We ran SCAN on Hf3 Mo1 Si4 (Pm) (remark: doubtful: it includes the strain energy of another functional's geometry) and found that its formation energy per atom is -0.6 eV atom⁻¹.
We ran MACE-MPA-0 (machine-learned potential) on FeSn2 (P4/mmm) and found that its formation energy per atom is 0.1 eV atom⁻¹.
When Cu1 Hg1 Na1 (P-6m2) is calculated with SevenNet-0 (machine-learned potential), the formation energy per atom is 0.1 eV atom⁻¹.
When MnCoTe2S2 (Pm) is calculated with PBE, the formation energy per atom is -0.2 eV atom⁻¹.
When Al1 As1 P1 Tl1 (P3m1) is calculated with PBE, the formation energy per atom is -0.1 eV atom⁻¹.
When Ga1 Ho6 Ni2 (Immm) is calculated with PBE, the formation energy per atom is -0.4 eV atom⁻¹.
When Ga2Al2P3As (R3m) is calculated with MACE-MPA-0 (machine-learned potential), the formation energy per atom is -0.5 eV atom⁻¹.
When Al6 Ta1 W1 (C2/m) is calculated with PBE, the formation energy per atom is -0.2 eV atom⁻¹.
We ran optB88-vdW on Ba2ZrPbO6 (Fm-3m) (remark: doubtful: it includes the strain energy of another functional's geometry) and found that its formation energy per atom is -2.9 eV atom⁻¹.
We ran MACE-MPA-0 (machine-learned potential) on Hf1 S4 Ti1 (P2₁/m) and found that its formation energy per atom is -1.3 eV atom⁻¹.
We ran SevenNet-l3i5 (machine-learned potential) on Sn2Re2S7Se (Pm) (remark: doubtful: it includes the strain energy of another functional's geometry) and found that its formation energy per atom is -0.1 eV atom⁻¹.
We ran WC on WMo5N6 (C2/m) (remark: doubtful: it includes the strain energy of another functional's geometry) and found that its formation energy per atom is -0.8 eV atom⁻¹.
When Nb1 Ta1 W2 (Pmmm) is calculated with PET-MAD-S 1.6 (machine-learned potential), the formation energy per atom is -0.1 eV atom⁻¹.
We ran LDA on Mg5Zn3Se6Te2 (P1) (P1 order with 58% unlike pairs) and found that its formation energy per atom is -0.9 eV atom⁻¹.
When Au1 Cs3 Se1 (P6₃/mmc) is calculated with PBE (remark: doubtful: it includes the strain energy of another functional's geometry), the formation energy per atom is -0.6 eV atom⁻¹.
We ran PBE+U on Cr1 Nb2 O7 Rb1 (Pmc2₁) and found that its formation energy per atom is -2.7 eV atom⁻¹.